Calculated properties

P₃Y₂Zr (I4/mmm, #139)
functional: HSE
C33: 261.7 GPa
C44: 57.67 GPa
Hill-averaged Poisson ratio: 0.216
polycrystalline P-wave velocity: 6.584 km/s
speed of sound (shear waves, polycrystal): 3.961 km/s
elastic-constant Debye temperature TD: 473.2 K

Pb3SeTe2 (P-3m1)
functional: r²SCAN
volume per atom: 33 Å^3/atom

Co₂MoNb₃ (Fmm2, #42)
functional: GGA-PBEsol
frequency of the lowest Γ-point optical mode (negative values denote imaginary frequencies): 125.6 cm-1
dimensionless electron–phonon coupling λel-ph: 0.497
electronic mean free path at T = 300 K: 2.825 nm

Rb2AuCuSe2 (C2/m)
functional: GGA-PBEsol
volume per atom: 33 Å^3/atom